Within r²SCAN, BaCu2InS4 (I-42m) is found to have a net magnetization of 0.036 T and a spin polarization at EF of 11 %.

Within r²SCAN, La3MgIn (C2/m) is found to have a 5p-projected electron count per In site in the occupied bands of 2.2 and a normalized first moment of the occupied In 5p projected density of states about EF of -1.70 eV.

Hf2Pt9In (P4/mmm) was studied in r²SCAN, where its imaginary dielectric function ε2 (interband only) at 3 eV equals 23 and its imaginary dielectric function ε2 (interband only) at 5 eV equals 10.

Within r²SCAN, PrRhC2 (Amm2) is found to have a Re εr at 633 nm wavelength of 9.1 and an ε2 at 633 nm of 14.